Within r2SCAN+rVV10, an A15 W (110)/Mg$_3$Nb$_6$O$_{11}$ (11-20) stack (remark: this method failed a lab check: work of separation) is found to have a separation work of 3.00 J/m^2.

Within r2SCAN+rVV10, a Sn (110)/HfRu (111) stack, lattice match 4 is found to have a separation work of 4.08 J/m^2, a d$_{min}$ (film–substrate) of 2.74 angstrom and a CPD of 0.243 eV.